Calculated properties

formula & system & functional & remark & energy of the initial state relative to the neutral dangling bond alone and H2O in the gas [eV] & energy of the transition state relative to the neutral dangling bond alone and H2O in the gas [eV] & energy of the final state relative to the neutral dangling bond alone and H2O in the gas [eV] \\
\hline
a Si dangling bond (backed by three O) near the interface of SiO2 on Si0.75Ge0.25(110) strained to Si & 4.3 Å into the amorphous SiO2 from interface 2, total charge 0, reaction: Si• + H2O → Si-OH + H & r2SCAN+rVV10 & one path at one site in one model; an end point may not be fully relaxed; not checked against measurements & -0.33 & -0.20 & -0.95 \\